Computed values

Q: What does PBEsol give for Hg2S3Se3Zn4 in P3m1?
A: The harmonic average of the effective mass of holes over crystal directions is 0.181 m_0.